When a neutral Zr vacancy in CaZrGeO5 (P-1) (site 1b at 0 0 0.5, Zr-rich) is calculated with r2SCAN, the change of net moment is 0.0 μB.
When the (001) facet of BaFeSi$_{4}$O$_{10}$ (#18) (terminated by Ba over 2 O) is calculated with r2SCAN+U, the surface energy is 0.54 J/m².